Simulation summary

Crystal	Symmetry	Case	Functional	Remark	Result
HfSn<sub>2</sub>S<sub>2</sub>Se<sub>4</sub>	Cm, #8	-	rev-vdW-DF2	-	volume 25.1 Å³/atom
KGaPo2	I4/mcm	-	r2SCAN+D3(BJ)-ATM+SOC	doubtful: it includes the strain energy of another functional's geometry	formation energy -0.57 eV/atom
InGa<sub>4</sub>P<sub>4</sub>Sb	Imm2, #44	neutral Ga vacancy (V<sub>Ga</sub>) (next to 3 P and 1 Sb), 30-atom simulation cell, with respect to the elemental phases	PET-OMat-S (machine-learned potential)	-	formation energy 1.17 eV
Al<sub>7</sub>PAs<sub>6</sub>	R3m, #160	neutral As vacancy (V<sub>As</sub>) (site 4 of 6), 42-atom supercell	HSE03	doubtful	calculated widest gap near the Fermi level 0.885 eV
Mg<sub>2</sub>YPd<sub>4</sub>Al	R-3m, #166	(11-20) surface plane, 11.3 Å thin film	HISS	-	density of states within about 0.2 eV of the Fermi level 0.382 states/eV per atom
Ir<sub>2</sub>Rh<sub>9</sub>Pt	P4/mmm, #123	neutral Rh vacancy (V<sub>Rh</sub>) (site 4 of 4), 48-atom simulation cell, with respect to the elemental phases	MACE-MPA-0 (machine-learned potential)	-	formation energy 1.74 eV
Pb<sub>2</sub>GeTe<sub>2</sub>Se	C2/c, #15	-	PET-OMAD-S (machine-learned potential)	-	bulk modulus 45 GPa
Mg<sub>3</sub>Cd<sub>3</sub>SSe<sub>5</sub>	Cm, #8	-	GGA-PBEsol	-	formation energy -0.90 eV/atom